* stibnite Sb2S3 [Pnma], Zn on Sb's site, on the 4c site with 6 S neighbours at a mean 2.84 Å: HSE06 d_min(Zn–S), q = +1 2.33 angstrom, displacement of Zn from the lattice site in charge state +1 0.76 angstrom, d_min(Zn–S), q = -1 2.27 angstrom, displacement of Zn from the lattice site in charge state -1 1.02 angstrom